Calculated properties

We ran r2SCAN on a Mg$_{i}$ center in monoclinic ordered Ga$_{0.125}$Al$_{0.875}$N in Cm (atomically ordered alloy) and found that its shortest Mg–N bond length, q = +2 is 2.01 Å and its shortest Mg–N bond length, q = 0 is 1.96 Å.